Relaxed structures from a DFT study of (CH3)3CNH2 adsorbed on Ru(0001) precovered with 11.8 F per nm²

They can include metastable forms and reference structures, such as a clean host or a free molecule. Learned potentials proposed many of the starting structures, and made any amorphous part.

A slab (C4F12H11NRu64), relaxed in rev-vdW-DF2 with the first 32 atoms held:
92
Lattice="10.8425 0 0 -5.4212 9.3898 0 0 0 25" pbc="T T F"
Ru 0 1.565 6
Ru 2.711 1.565 6
Ru 5.421 1.565 6
Ru 8.132 1.565 6
Ru -1.355 3.912 6
Ru 1.355 3.912 6
Ru 4.066 3.912 6
Ru 6.777 3.912 6
Ru -2.711 6.26 6
Ru 0 6.26 6
Ru 2.711 6.26 6
Ru 5.421 6.26 6
Ru -4.066 8.607 6
Ru -1.355 8.607 6
Ru 1.355 8.607 6
Ru 4.066 8.607 6
Ru 1.355 0.783 8.138
Ru 4.066 0.783 8.138
Ru 6.777 0.783 8.138
Ru 9.487 0.783 8.138
Ru 0 3.13 8.138
Ru 2.711 3.13 8.138
Ru 5.421 3.13 8.138
Ru 8.132 3.13 8.138
Ru -1.355 5.477 8.138
Ru 1.355 5.477 8.138
Ru 4.066 5.477 8.138
Ru 6.777 5.477 8.138
Ru -2.711 7.825 8.138
Ru 0 7.825 8.138
Ru 2.711 7.825 8.138
Ru 5.421 7.825 8.138
Ru -0.001 1.563 10.272
Ru 2.707 1.564 10.272
Ru 5.421 1.569 10.289
Ru 8.134 1.564 10.271
Ru -1.354 3.911 10.272
Ru 1.355 3.907 10.274
Ru 4.069 3.911 10.267
Ru 6.774 3.923 10.283
Ru 5.432 6.248 10.284
Ru -2.72 6.252 10.301
Ru 0.003 6.258 10.279
Ru 2.714 6.255 10.29
Ru -4.066 8.606 10.274
Ru -1.354 8.608 10.275
Ru 1.36 8.608 10.28
Ru 4.069 8.606 10.275
Ru 1.396 0.753 12.331
Ru 4.05 0.779 12.328
Ru 6.78 0.781 12.327
Ru 9.442 0.757 12.321
Ru 2.715 3.13 12.326
Ru 5.411 3.127 12.331
Ru 8.122 3.128 12.318
Ru -0.006 3.169 12.323
Ru -1.365 5.458 12.314
Ru 1.346 5.468 12.329
Ru 4.057 5.469 12.329
Ru -2.727 7.821 12.313
Ru -0.016 7.819 12.327
Ru 2.708 7.822 12.323
Ru 5.416 7.812 12.322
Ru 6.793 5.486 12.417
F 0.007 1.551 13.832
F 8.227 0.066 13.931
F 5.426 0.186 13.922
F 0.045 4.554 13.943
F 1.513 6.96 13.923
F -1.356 7.053 13.916
F 2.614 0.127 13.952
F 8.188 2.922 14.221
F 5.394 2.961 14.245
F 2.58 3.058 14.217
F 3.905 5.539 14.244
F 5.267 7.973 14.223
N 6.625 5.385 14.637
H 6.487 4.361 14.695
H 5.664 5.767 14.699
H -1.475 5.462 15.457
H -2.824 7.739 15.454
C 7.268 5.757 15.989
H -2.273 4.005 16.105
H 6.367 7.743 16.124
C -2.215 5.098 16.176
C -3.49 7.265 16.182
H 6.185 4.076 16.902
H 5.274 5.614 16.906
C 6.273 5.167 17.013
H -1.847 5.356 17.18
H -3.074 7.459 17.181
H 6.641 5.383 18.026

A slab (C4F12H11NRu64), relaxed in rev-vdW-DF2 with the first 32 atoms held:
92
Lattice="10.8425 0 0 -5.4212 9.3898 0 0 0 25" pbc="T T F"
Ru 0 1.565 6
Ru 2.711 1.565 6
Ru 5.421 1.565 6
Ru 8.132 1.565 6
Ru -1.355 3.912 6
Ru 1.355 3.912 6
Ru 4.066 3.912 6
Ru 6.777 3.912 6
Ru -2.711 6.26 6
Ru 0 6.26 6
Ru 2.711 6.26 6
Ru 5.421 6.26 6
Ru -4.066 8.607 6
Ru -1.355 8.607 6
Ru 1.355 8.607 6
Ru 4.066 8.607 6
Ru 1.355 0.783 8.138
Ru 4.066 0.783 8.138
Ru 6.777 0.783 8.138
Ru 9.487 0.783 8.138
Ru 0 3.13 8.138
Ru 2.711 3.13 8.138
Ru 5.421 3.13 8.138
Ru 8.132 3.13 8.138
Ru -1.355 5.477 8.138
Ru 1.355 5.477 8.138
Ru 4.066 5.477 8.138
Ru 6.777 5.477 8.138
Ru -2.711 7.825 8.138
Ru 0 7.825 8.138
Ru 2.711 7.825 8.138
Ru 5.421 7.825 8.138
Ru -0.007 1.568 10.286
Ru 2.712 1.57 10.274
Ru 5.427 1.563 10.271
Ru 8.145 1.563 10.287
Ru -1.356 3.907 10.286
Ru 1.356 3.91 10.272
Ru 4.069 3.917 10.288
Ru 6.783 3.912 10.27
Ru -2.711 6.259 10.268
Ru 0 6.257 10.27
Ru 2.717 6.256 10.268
Ru 5.417 6.262 10.267
Ru -4.075 8.602 10.282
Ru -1.358 8.602 10.276
Ru 1.36 8.604 10.29
Ru 4.067 8.611 10.285
Ru 1.354 0.757 12.301
Ru 4.061 0.785 12.311
Ru 6.777 0.783 12.315
Ru 0.064 3.087 12.342
Ru 2.689 3.125 12.347
Ru 5.42 3.126 12.305
Ru 8.066 3.082 12.331
Ru 1.351 5.484 12.323
Ru 4.06 5.472 12.34
Ru 6.77 5.467 12.322
Ru -1.362 5.559 12.319
Ru -2.712 7.817 12.327
Ru -0.005 7.827 12.318
Ru 2.703 7.81 12.328
Ru 5.412 7.812 12.335
Ru 9.513 0.783 12.405
F -1.371 3.971 13.771
F 4.107 2.49 13.919
F -1.426 6.926 13.949
F 0.195 9.287 13.937
F -2.868 9.362 13.928
F 6.983 2.376 14.015
F 1.333 2.708 13.991
F 4.048 5.327 14.223
F 1.174 5.45 14.212
F 6.906 5.362 14.215
F 2.579 7.789 14.246
F 5.471 7.785 14.237
N 9.27 0.732 14.628
H 8.315 1.121 14.683
H 3.717 9.097 14.679
H 1.134 1.057 15.461
H -0.307 3.158 15.653
C 9.868 1.107 16.006
H 8.79 3.012 16.026
H -4.91 8.895 16.082
C 0.447 0.596 16.177
C -1.051 2.61 16.241
H 3.522 8.683 16.833
H 7.893 0.74 16.901
C 8.93 0.382 16.993
H 0.789 0.875 17.184
H -0.836 2.803 17.302
H 9.269 0.583 18.019

A slab (C4F12H11NRu64), relaxed in rev-vdW-DF2 with the first 32 atoms held:
92
Lattice="10.8425 0 0 -5.4212 9.3898 0 0 0 25" pbc="T T F"
Ru 0 1.565 6
Ru 2.711 1.565 6
Ru 5.421 1.565 6
Ru 8.132 1.565 6
Ru -1.355 3.912 6
Ru 1.355 3.912 6
Ru 4.066 3.912 6
Ru 6.777 3.912 6
Ru -2.711 6.26 6
Ru 0 6.26 6
Ru 2.711 6.26 6
Ru 5.421 6.26 6
Ru -4.066 8.607 6
Ru -1.355 8.607 6
Ru 1.355 8.607 6
Ru 4.066 8.607 6
Ru 1.355 0.783 8.138
Ru 4.066 0.783 8.138
Ru 6.777 0.783 8.138
Ru 9.487 0.783 8.138
Ru 0 3.13 8.138
Ru 2.711 3.13 8.138
Ru 5.421 3.13 8.138
Ru 8.132 3.13 8.138
Ru -1.355 5.477 8.138
Ru 1.355 5.477 8.138
Ru 4.066 5.477 8.138
Ru 6.777 5.477 8.138
Ru -2.711 7.825 8.138
Ru 0 7.825 8.138
Ru 2.711 7.825 8.138
Ru 5.421 7.825 8.138
Ru 0.005 1.548 10.291
Ru 2.724 1.557 10.269
Ru 5.425 1.566 10.305
Ru 8.137 1.554 10.264
Ru -1.352 3.906 10.262
Ru 1.352 3.904 10.265
Ru 4.082 3.898 10.283
Ru 6.764 3.898 10.277
Ru 2.711 6.243 10.275
Ru -2.718 6.26 10.287
Ru -0.004 6.258 10.273
Ru 5.423 6.252 10.268
Ru -4.065 8.613 10.288
Ru -1.356 8.604 10.297
Ru 1.353 8.604 10.281
Ru 4.071 8.601 10.284
Ru 9.416 0.748 12.349
Ru 1.444 0.789 12.346
Ru 6.827 0.771 12.324
Ru 8.142 3.119 12.296
Ru -0.01 3.195 12.317
Ru 2.706 3.175 12.302
Ru 6.784 5.432 12.325
Ru -1.343 5.452 12.319
Ru 1.348 5.482 12.306
Ru 4.085 5.49 12.308
Ru -0.002 7.807 12.322
Ru 2.717 7.788 12.283
Ru 4.017 0.797 12.373
Ru 5.402 3.129 12.412
Ru -2.742 7.796 12.359
Ru 5.426 7.765 12.361
F -0.016 1.507 13.807
F 5.436 0.146 13.94
F -0.149 4.553 13.947
F 1.395 6.92 13.931
F 4.154 6.894 13.941
F -1.472 7.033 13.922
F 8.186 0.299 14.003
F 2.772 0.699 14.031
F -4.196 8.026 13.988
F 8.354 3.078 14.218
F 2.368 3.363 14.186
F 6.936 5.427 14.234
N 5.677 2.924 14.612
H 6.627 3.33 14.627
H 5.82 1.905 14.694
H 3.598 4.744 15.246
H 5.181 5.47 15.677
H 3.202 2.199 15.774
C 4.445 4.703 15.942
C 5.071 3.318 15.976
H 4.562 1.245 16.426
C 4.086 2.239 16.416
H 7.016 4.09 16.635
C 6.282 3.325 16.929
H 4.053 4.936 16.943
H 6.782 2.344 16.95
H 3.757 2.46 17.442
H 5.934 3.552 17.946
